DFT results

ordered Al0.75In0.25N [Pm-3m] by r2SCAN+D3(BJ) (remark: doubtful: it includes the strain energy of another functional's geometry) → formation energy referenced to the Fm-3m phases of AlN and InN 294.1 meV/atom